When Ca2RuO4 (space group Cmce) (at 12 GPa) is calculated with HSE06, the magnetic moment is 0.29 μB per atom.

We ran PBEsol on CoNi₄Fe₃ (space group I4/mmm, No. 139) (remark: doubtful) and found that its magnetic moment is 1.49 μB per atom.

We ran r2SCAN on TaNbRuCo3 (space group R3m) (+2.4% biaxial strain in the (11-20) plane, other dimensions held) (remark: doubtful) and found that its magnetic moment is 0.86 μB per atom.

We ran LDA on Zr₈FeCoZn₂ (space group I4/mmm, No. 139) and found that its magnetic moment is 0.08 μB per atom.

When LiOsP2O6 (space group R3m) is calculated with AM05 (remark: doubtful: the smearing may have much effect on the result), the magnetic moment is 0.28 μB per atom.

When KMn₂F₇ (space group Cmmm, No. 65) is calculated with MGGAC, the magnetic moment is 0.80 μB per atom.

We ran r2SCAN on RuCoNi₂ (space group Imm2, No. 44) (+1.5% uniaxial strain along [001], other dimensions held) and found that its magnetic moment is 1.02 μB per atom.

We ran PBEsol+SOC on BaRuGeO6 (space group P312) and found that its magnetic moment is 0.18 μB per atom.

When CoPtAl₂ (space group P2₁, No. 4) is calculated with PBEsol, the magnetic moment is 0.15 μB per atom.

When Zr2TaMn3 (space group P4/mmm) (+1.6% uniaxial strain along [001], other dimensions held) is calculated with optPBE-vdW, the magnetic moment is 0.17 μB per atom.

When USn (space group I4₁/amd, No. 141) is calculated with optB86b-vdW, the magnetic moment is 1.23 μB per atom.

We ran BEEF-vdW on CoAu₄Mg₃ (space group I4/mmm, No. 139) and found that its magnetic moment is 0.21 μB per atom.